First-principles data

Within DFT (PBEsol), Cr2F8Sn (space group P-1) (compare: mixture) is found to have a band gap calculated with the PBEsol functional of 1.60 eV.

Within DFT (PBEsol), NiThN2 (space group I4/mcm) (compare: mixture) is found to have a band gap calculated with the PBEsol functional of 0.00 eV.